{"formula": "Pd₅GaP", "sg": "No. 123", "xc": "optB88-vdW", "density of states within about 0.2 eV of the Fermi energy [states/eV per atom]": 0.131}
{"formula": "RhPd", "sg": "No. 141", "xc": "WC", "density of states within about 0.2 eV of the Fermi energy [states/eV per atom]": 1.736, "average v_F [10⁵ m/s]": 2.988}
{"formula": "Sc₃BC₃", "sg": "No. 123", "xc": "MS-B86bl", "density of states within about 0.2 eV of the Fermi energy [states/eV per atom]": 0.284}
{"formula": "PdSnSe₂", "sg": "No. 166", "xc": "WC", "density of states within about 0.2 eV of the Fermi energy [states/eV per atom]": 0.621, "average v_F [10⁵ m/s]": 6.640}
{"formula": "Ba₄LiZn", "sg": "No. 123", "xc": "vdW-DF-cx", "density of states within about 0.2 eV of the Fermi energy [states/eV per atom]": 1.196}
{"formula": "Nb₅TaSn₂", "sg": "No. 115", "xc": "r2SCAN+SOC", "density of states within about 0.2 eV of the Fermi energy [states/eV per atom]": 1.183}
{"formula": "NiAs-type NbS", "sg": "P63/mmc", "xc": "DFT (r2SCAN)", "density of states within about 0.2 eV of the Fermi energy [states/eV per atom]": 0.662, "average v_F [10⁵ m/s]": 5.525, "direction-averaged ω_p [eV]": 6.322, "Drude plasma frequency for light polarized in the basal plane [eV]": 6.445, "Drude ħω_p (c-axis component) [eV]": 6.069, "direction-averaged ρλ [10⁻¹⁶ Ω m²]": 7.888}
{"formula": "Ga₃B₂P₃Sb₂", "sg": "No. 160", "case": "(0001) plane strained biaxially by -0.5%", "xc": "hybrid DFT (HSE06)", "density of states within about 0.2 eV of the Fermi energy [states/eV per atom]": 0.091, "energy relative to the unstrained structure [meV atom⁻¹]": 0.633, "average in-plane stress (σ_xx + σ_yy)/2 (tensile > 0) [GPa]": -1.002}
{"formula": "Si₃C", "sg": "No. 156", "case": "external pressure of 5 GPa", "xc": "GAM", "density of states within about 0.2 eV of the Fermi energy [states/eV per atom]": 0.198, "average v_F [10⁵ m/s]": 5.165, "direction-averaged ω_p [eV]": 3.255, "Drude plasma frequency for light polarized in the basal plane [eV]": 3.620, "Drude ħω_p (c-axis component) [eV]": 2.361, "direction-averaged ρλ [10⁻¹⁶ Ω m²]": 25.93}
{"formula": "BaScPd2Ga2", "sg": "P-3m1", "xc": "r2SCAN+SOC", "density of states within about 0.2 eV of the Fermi energy [states/eV per atom]": 0.703}
{"formula": "V₂PdAgS₄", "sg": "No. 164", "xc": "DFT (r2SCAN)", "density of states within about 0.2 eV of the Fermi energy [states/eV per atom]": 0.402}
{"formula": "Pd2InAl", "sg": "P4/mmm", "xc": "DFT-LDA", "density of states within about 0.2 eV of the Fermi energy [states/eV per atom]": 0.322, "average v_F [10⁵ m/s]": 8.695}
{"formula": "Ca2ZnAl3", "sg": "R-3m", "xc": "r2SCAN+SOC", "density of states within about 0.2 eV of the Fermi energy [states/eV per atom]": 0.499}
{"formula": "B19 TiAu", "sg": "Pmma", "case": "+1.5% biaxial strain in the (001) plane, other dimensions held", "xc": "DFT (r2SCAN)", "remark": "doubtful: the average over energy may be far from the value at the Fermi level itself, and can even change the other way", "density of states within about 0.2 eV of the Fermi energy [states/eV per atom]": 0.753}
{"formula": "layered LiMoO2", "sg": "R-3m", "case": "at 6 GPa", "xc": "DFT (PBEsol)", "density of states within about 0.2 eV of the Fermi energy [states/eV per atom]": 0.233, "average v_F [10⁵ m/s]": 6.750}
{"formula": "HfGe", "sg": "No. 194", "case": "wurtzite-type initial configuration", "xc": "DFT (PBEsol)", "density of states within about 0.2 eV of the Fermi energy [states/eV per atom]": 0.161, "direction-averaged ω_p [eV]": 2.173, "Drude plasma frequency for light polarized in the basal plane [eV]": 1.649, "Drude ħω_p (c-axis component) [eV]": 2.954, "direction-averaged ρλ [10⁻¹⁶ Ω m²]": 59.48, "basal-plane ρλ [10⁻¹⁶ Ω m²]": 91.54}
{"formula": "NbSi2", "sg": "Cmcm", "xc": "DFT (PBEsol)", "density of states within about 0.2 eV of the Fermi energy [states/eV per atom]": 0.423}
{"formula": "AgCu₅", "sg": "No. 123", "case": "external pressure of 10 GPa", "xc": "r2SCAN+D3(BJ)", "density of states within about 0.2 eV of the Fermi energy [states/eV per atom]": 0.272}
{"formula": "ScZrN2", "sg": "P4/mmm", "case": "-1.5% uniaxial strain along [110]", "xc": "DFT (PBEsol)", "density of states within about 0.2 eV of the Fermi energy [states/eV per atom]": 0.215, "average v_F [10⁵ m/s]": 8.930, "energy relative to the unstrained structure [meV atom⁻¹]": 4.148, "uniaxial tensile stress (negative in compression) [GPa]": -7.891}
{"formula": "Sc₂Ni₂GeSi", "sg": "No. 187", "case": "in the unit cell of Nd₂Ni₂GeSi", "xc": "r2SCAN+SOC", "density of states within about 0.2 eV of the Fermi energy [states/eV per atom]": 0.976}
{"formula": "fcc Cu", "case": "shear strain of +5.4% between the [001] and [110] directions", "xc": "WC", "density of states within about 0.2 eV of the Fermi energy [states/eV per atom]": 0.299, "average v_F [10⁵ m/s]": 10.87, "direction-averaged ω_p [eV]": 9.087, "direction-averaged ρλ [10⁻¹⁶ Ω m²]": 6.528, "experimental value": "unstrained Cu (Fm-3m): plasma energy = 9.3 eV (optical constants)"}
{"formula": "HfTiCN", "sg": "No. 109", "xc": "DFT (r2SCAN)", "density of states within about 0.2 eV of the Fermi energy [states/eV per atom]": 0.289}
{"formula": "RhNi", "sg": "P4/mmm", "xc": "r2SCAN+rVV10", "density of states within about 0.2 eV of the Fermi energy [states/eV per atom]": 1.446, "average v_F [10⁵ m/s]": 3.482}
{"formula": "CaAg₂In", "sg": "No. 225", "case": "external pressure of 4.5 GPa", "xc": "hybrid DFT (HSE06)", "density of states within about 0.2 eV of the Fermi energy [states/eV per atom]": 0.360, "average v_F [10⁵ m/s]": 9.287}
{"formula": "Mg4LaY", "sg": "F-43m", "case": "-1.5% biaxial strain in the (110) plane", "xc": "DFT-LDA", "density of states within about 0.2 eV of the Fermi energy [states/eV per atom]": 1.105}
{"formula": "Sc₂HfCu", "sg": "No. 123", "xc": "DFT-LDA", "density of states within about 0.2 eV of the Fermi energy [states/eV per atom]": 1.081, "average v_F [10⁵ m/s]": 2.678}
{"formula": "Mg₂Cu", "sg": "No. 194", "case": "in the unit cell of Mg₂Pd", "xc": "MS1", "density of states within about 0.2 eV of the Fermi energy [states/eV per atom]": 0.299}
{"formula": "Ti₃NbMoGe₃", "sg": "No. 99", "xc": "rMS-RPBEl", "density of states within about 0.2 eV of the Fermi energy [states/eV per atom]": 0.486, "spin polarization around the Fermi energy [%]": 2.31, "maximum local spin moment [μB]": 0.683}
{"formula": "PdAuSb₂", "sg": "No. 164", "xc": "HISS", "density of states within about 0.2 eV of the Fermi energy [states/eV per atom]": 0.318, "average v_F [10⁵ m/s]": 8.777}
{"formula": "Ti₂InC MAX phase", "case": "(10-10) plane strained biaxially by +2.4%", "xc": "DFT (r2SCAN)", "density of states within about 0.2 eV of the Fermi energy [states/eV per atom]": 0.303, "energy relative to the unstrained structure [meV atom⁻¹]": 15.92, "average in-plane stress (σ_xx + σ_yy)/2 (tensile > 0) [GPa]": 6.780}
{"formula": "In2GaAs2Sb", "sg": "P-3m1", "case": "+3.38% shear strain between [0001] and [1-100]", "xc": "MN15-L", "density of states within about 0.2 eV of the Fermi energy [states/eV per atom]": 0.428}
{"formula": "HfNbSe₃Te", "sg": "No. 156", "xc": "MS0", "density of states within about 0.2 eV of the Fermi energy [states/eV per atom]": 0.495}